At the PBEsol+DMFT level, trigonal W<sub>2</sub>Ta<sub>3</sub>TiN<sub>6</sub> (P3m1, No. 156) shows a highest long-lived on-site d-electron moment in the paramagnetic (PM) phase of 0.192 μB and a largest instantaneous d-shell magnetic moment of 1.400 μB.

According to HSEsol, a thin (110)-oriented layer of PdPtMo (about 11 Å thick (on the ordered crystal's own axes), with Ag for the outermost Pd) has a computed bandgap of 0.00 eV.

According to HSE06+D3(BJ), Br<sub>S</sub> (site 1 of 5) in trigonal Sn<sub>3</sub>ZrS<sub>5</sub>Te<sub>3</sub> (P3m1, No. 156) (1 in 15) has a density of states within about 0.4 eV of the Fermi energy of 0.152 states/eV per atom.

According to AM05, Na<sub>Al</sub> (site 2 of 3) in orthorhombic Al<sub>6</sub>Fe (Cmcm, No. 63) (1 in 24) (remark: doubtful: it includes the strain energy of another functional's geometry) has a substitution energy of 1.59 eV.

According to PBEsol, Fe<sub>Co</sub> in cubic ReCoBa<sub>2</sub>O<sub>6</sub> (Fm-3m, No. 225) (1 in 4) (remark: not the ground state) has a net magnetic moment of the simulation cell (spin only) of 9 μB and a maximum atom-resolved spin moment of 3.492 μB.

At the HSE12s+SOC level, a (1 1 0)-oriented surface of tetragonal Al<sub>3</sub>Sc<sub>2</sub>La (P4/mmm, No. 123) (12.2 Å film) (remark: doubtful: it includes the strain energy of another functional's geometry) shows a surface energy γ of 1.14 J/m^2.

At the r2SCAN level, AlB2-type manganese diboride (remark: not the ground state) shows a density of states within about 0.4 eV of the Fermi energy of 0.405 states/eV per atom, a spin polarization near the Fermi level of 42.76 % and a maximum atom-resolved spin moment of 2.896 μB. Experimentally, it has an ordered moment of 2.6 μB (for Mn, 77 K).

At the r2SCAN level, BaRh2GeP (I4mm) shows a formation energy of -0.99 eV/atom.

According to MS-B86bl, a (1 1 0)-oriented surface of cubic SrBaSi (F-43m, No. 216) (8.2 Å film) has a CBM depth below vacuum of 2.44 eV.

According to r2SCAN, V<sub>Bi</sub>[0] in hexagonal Bi<sub>2</sub>SrO<sub>6</sub> (P6<sub>3</sub>/mcm, No. 193) (36-atom cell) has an average outward displacement of the defect's nearest neighbors of 0.292 Å and a largest atomic shift in the host crystal of 0.371 Å.

According to r2SCAN, V<sub>S</sub>[0] (site 2 of 3) in hexagonal AlCrLa<sub>3</sub>S<sub>7</sub> (P6<sub>3</sub>, No. 173) (24-atom cell, from the pure elements) has an energy of formation of 3.70 eV.

According to mBEEF, Cd<sub>i</sub>[0] in trigonal ZnCd<sub>5</sub>S<sub>2</sub>Te<sub>4</sub> (P3m1, No. 156) (48-atom cell) has a computed gap between the highest occupied and lowest unoccupied levels of 0.000 eV.

At the SG4 level, the (10-10) surface of Sc3NiAl5 (P-62m) (11.6 Å film) shows an E<sub>vac</sub> − E<sub>F</sub> of 3.66 eV.

At the HSE12s level, Cr<sub>Cu</sub> (site 1 of 2) in enargite-type Cu<sub>3</sub>SbS<sub>4</sub> (1 in 12) (remark: doubtful: the cell isn't fully relaxed) shows a density of states within about 0.4 eV of the Fermi energy of 0.190 states/eV per atom.

According to PBEsol, Pb<sub>Au</sub> in tetragonal AuK<sub>5</sub>O<sub>2</sub>Te (P4/mmm, No. 123) (1 in 4) (remark: doubtful) has a computed widest band gap in the vicinity of the Fermi level of 0.586 eV.

According to mTASK, K2ZrCl4Br2 (I4/m) has a computed bandgap of 4.75 eV.

According to WC, Ba3NiO4 (R-3c) has a maximum atom-resolved spin moment of 1.249 μB.

According to HISS, the (100) surface of TiNbGe (P4/nmm) (10.8 Å film) has a computed bandgap of 0.00 eV.

According to PBEsol, F<sub>i</sub>[0] in orthorhombic In<sub>8</sub>PAs<sub>6</sub>Sb (Pmm2, No. 25) (32-atom cell, from the pure elements) has an energy of formation of -2.13 eV.

According to N12, a (1 0 0)-oriented surface of orthorhombic Sc<sub>3</sub>Se<sub>2</sub>S (Immm, No. 71) (7.5 Å film) (remark: doubtful: it includes the strain energy of another functional's geometry) has a surface energy γ of 0.88 J/m^2.

At the MS0 level, a (1 1 0)-oriented surface of cubic CaBa<sub>2</sub>TeO<sub>6</sub> (Fm-3m, No. 225) (5.9 Å film) shows a CBM depth below vacuum of 2.43 eV.

According to PBEsol, the (110) surface of L10 FeNi (P4/mmm) (5.2 Å film) has an E<sub>vac</sub> − E<sub>F</sub> of 4.77 eV.

According to HSE06, V<sub>O</sub>[0] (3-fold site) in trigonal CrLaP<sub>2</sub>O<sub>8</sub> (P-3, No. 147) (36-atom cell, from the pure elements) (remark: doubtful: it includes the strain energy of another functional's geometry) has an energy of formation of 4.47 eV.

At the HSE06 level, KICl2 (P63/mmc) shows a computed bandgap of 3.20 eV.